DFT results

U2RhC2 [I4/mmm] was studied in PBE, where its magnetization M equals 0.42 μB per atom.